{"compound": "BKLi2N2", "space_group": "I4/mmm, no. 139", "system": "(213)-oriented surface", "method": "DFT-r2SCAN", "surface energy per unit area [J m-2]": 0.65}
{"compound": "AuBr3Tl", "space_group": "Cmc21, no. 36", "system": "(001)-oriented surface", "method": "r2SCAN+rVV10", "surface energy per unit area [J m-2]": 0.23}
{"compound": "N6S5 (pentasulfur hexanitride)", "space_group": "C2/c, no. 15", "system": "(20-1)-oriented surface", "method": "r2SCAN+rVV10", "surface energy per unit area [J m-2]": 0.18}
{"compound": "PdPr2Zn16", "space_group": "R3m, no. 160", "system": "(0001)-oriented surface, another cut", "method": "DFT-r2SCAN", "surface energy per unit area [J m-2]": 1.16}
{"compound": "AuLaSi3Sr", "space_group": "Fmmm, no. 69", "system": "(001)-oriented surface", "method": "DFT-r2SCAN", "surface energy per unit area [J m-2]": 1.19}
{"compound": "Li2BaAs", "space_group": "Pmmn", "system": "(001) surface", "method": "r2SCAN+rVV10", "surface energy per unit area [J m-2]": 0.62}
{"compound": "BaSnCl2F2", "space_group": "P4mm", "system": "(111) surface", "method": "DFT-r2SCAN", "remark": "perhaps lowered by a distortion", "surface energy per unit area [J m-2]": 0.23}
{"compound": "Sc3SeS2", "space_group": "Immm", "system": "(103) surface", "method": "r2SCAN+rVV10", "surface energy per unit area [J m-2]": 0.71}